1. Sn3Ge3Pb2 [R3m]: PET-MAD-S 1.6 (machine-learned potential) softest optical mode frequency at q = 0 (negative if unstable) 26.50 cm^-1
2. tetragonal SnGeAs$_{2}$ [I$\bar{4}$2d]: DFT (r2SCAN) (remark: doubtful: it relaxed to a cell whose proportions differ from the given one's by over 8%) average DOS within approximately ±0.2 eV of the Fermi level 0.271 states/eV per atom